First-principles data

DFT (r2SCAN) gives Ca$_{2}$Cu$_{3}$O$_{4}$Br$_{2}$ (space group I4/mmm, #139) an ab-plane effective electron mass of 0.78 m_0 and an electron m* (∥ c) of 28 m_0. r²SCAN+rVV10 predicts that Y5Bi4As (space group I4/mmm) has an average QTAIM charge of Y of 1.73 e, an average QTAIM charge of Bi of -1.69 e and an average QTAIM charge of As of -1.89 e.